Phosphorus on a rhodium site at a coherent twin boundary (CTB) on (111) in rhodium (space group Fm3̄m, No. 225) was studied in r2SCAN, where its Bader charge of P (on the site nearest the fault plane) equals -0.11 e, its distance from P to its nearest atom (on the site nearest the fault plane) equals 2.663 Å, its Bader charge of P (far from the fault) equals -0.10 e, its distance from P to its nearest atom (far from the fault) equals 2.66 Å and its relaxation volume (far from the fault) equals -1.8 Å³.
Within r2SCAN, P on Ge's site next to a vacancy of Ge in diamond-cubic Ge (space group Fd-3m) (at the measured lattice, charge -3, atom: P with 3 Ge at 2.38 to 2.39 Å, part of the defect) is found to have a Bader charge of P (ground state) of -0.52 e.
Within r2SCAN, the phosphorus–hydrogen complex (P_{Si}–Hᵢ) in β-silicon nitride (charge 0, atom: P with 3 N at 1.73 to 1.79 Å, part of the defect) is found to have a Bader charge of P (ground state) of 1.95 e.
Cleavage through a sheet of P on Ru sites in the (0001) plane of Ru (space group P63/mmc) (3.95 P per nm² or 1 per 4 primitive cells of the plane, neutral cell, cut between atomic planes 2.13 Å apart, with P on the relaxed surface after cleaving) was studied in r2SCAN, where its Bader charge of P equals -0.29 e, its shortest P-Ru distance equals 2.451 Å and its height of P above the outermost host atom equals -0.04 Å.
Within r2SCAN, the boron–phosphorus complex (B_{Ga}–P_{N}) in hexagonal gallium nitride (charge 0, atom: P with 1 B at 1.96 Å and 3 Ga at 2.23 Å, part of the defect) is found to have a Bader charge of P (ground state) of -1.06 e.
Within r2SCAN, phosphorus on the silicon sublattice at the (001) stacking fault in titanium disilicide (space group Fddd, No. 70) (1/4[110] shift, indexed in the cell with c > a > b) is found to have a Bader charge of P (on the site nearest the fault plane) of -1.16 e, a distance from P to its nearest atom (on the site nearest the fault plane) of 2.519 Å, a Bader charge of P (far from the fault) of -1.16 e, a distance from P to its nearest atom (far from the fault) of 2.498 Å and a relaxation volume (far from the fault) of -1.7 Å³.
P on Te's site at the coherent twin boundary on (111) in ZnTe (space group F-43m) (a rotation twin, charge -1) was studied in r2SCAN, where its Bader charge of P (on the site nearest the fault plane) equals -0.88 e, its distance from P to its nearest atom (on the site nearest the fault plane) equals 2.322 Å, its Bader charge of P (far from the fault) equals -0.88 e and its distance from P to its nearest atom (far from the fault) equals 2.321 Å.
Interstitial H in zinc-blende InP (space group F-43m) (charge +1, atom: P with 1 H at 1.42 Å and 3 In at 2.58 Å, 1.4 Å from the defect) was studied in r2SCAN, where its Bader charge of P (ground state) equals -0.10 e and its change in the Bader charge of P (from the perfect crystal) equals 0.72 e.
A P atom (bonded to 3 F and Pt; one of 4 alike) of gaseous tetrakis(trifluorophosphine)platinum (Pt(PF3)4) (one molecule in free space) was studied in r²SCAN on r²SCAN+rVV10 geometries, where its Bader charge of P (ground state) equals 2.54 e and its Bader charge of P (with the core hole, counting its charge) equals 2.33 e.
A P atom (in PH2; bonded to 2 H, and to 2 Ir of the surface) of reacted PH3 (split into PH2 (on Ir) and H (on Ir)) on clean Ir(111) surface (at a coverage of 0.98/nm²) was studied in r²SCAN on r²SCAN+rVV10 geometries (remark: other products may be lower), where its Bader charge of P (ground state) equals 1.22 e, its Bader charge of P (with the core hole, counting its charge) equals 0.08 e and its adsorbate's gain of Bader electrons with the core hole (which overstates the charge transfer) equals 1.12.
A P atom (bonded to 3 H, and to Hf of the surface) of intact adsorbed PH3 on hydroxylated monoclinic HfO2(-111), with 2.3 terminal OH and 2.3 bridging OH per nm² (coverage 0.76 per nm²) was studied in r²SCAN on r²SCAN+rVV10 geometries, where its Bader charge of P (ground state) equals 1.48 e, its Bader charge of P (with the core hole, counting its charge) equals 0.34 e and its adsorbate's gain of Bader electrons with the core hole (which overstates the charge transfer) equals 0.19.
Within r2SCAN, migration of the phosphorus interstitial in titanium aluminide (space group P4/mmm, No. 123) (at the energy maximum along the 3D migration pathway, 3 Al and 3 Ti around P, host Al pushed off regular sites) (remark: run without spin, though r2SCAN would give the crystal moments) is found to have a Bader charge of P of -2.30 e and a Bader volume of P of 22.3 Å³.